DFT results

| Compound | Symmetry | Case | Method | Volume [Å³ per atom] |
|---|---|---|---|---|
| Fe6AlGaB | P-6 | spins ferromagnetic | r2SCAN | 11.7 |